Rb2CdGe (space group Cmcm, no. 63) by SevenNet-l3i5 (machine-learned potential) → bulk modulus 13 GPa
Tl2MnSnTe4 (space group I-42m, no. 121) by r2SCAN meta-GGA → bulk modulus 23 GPa
CoPd7 (space group Fm-3m) by HSE12 → bulk modulus 168 GPa
Ca2Cu2AsSb (space group Ama2) by PET-OMAD-S (machine-learned potential) → bulk modulus 60 GPa
Ca2CdO3 (space group Immm, no. 71) by DFT-LDA → bulk modulus 133 GPa
CaAl2 (space group R-3m, no. 166) by DFT (PBEsol) (remark: doubtful: the k-mesh, or the interpolation on it, may be too coarse) → bulk modulus 40 GPa [measured: CaAl2 (Fd-3m): bulk modulus 47 GPa]
Mg2NiAg (space group Fm-3m, no. 225) by HSE06 hybrid DFT → bulk modulus 77 GPa
Nb5Pt (space group C2/m, no. 12) by HSE06 hybrid DFT → bulk modulus 207 GPa